Simulation summary

When hexagonal lithium tantalum oxide LiTaO₂ (P6₃/mmc, no. 194) (element: Li) is calculated with r2SCAN, harmonic, the RMS displacement of Li along one axis at 298 K (r2SCAN) is 0.112 Å.